## CsLiPb2Cl6 [P4/mmm]
DFT-LDA results
me*: 0.24 mₑ